Simulation summary

Formula; Symmetry; Functional; Remark; Energy of mixing ΔE_mix (reference states: La5Pb2O12 and La5Si2O12, both in space group C2/m) [meV per atom]
La5PbSiO12; No. 5; r2SCAN meta-GGA; doubtful: the cell and its end members may not have kept one structure; -13.63